Simulation summary

Task: estimate the TM result for Ta3W5 (R32).
Answer: electronic density of states near the Fermi level (within about 0.2 eV) 0.744 states/eV per atom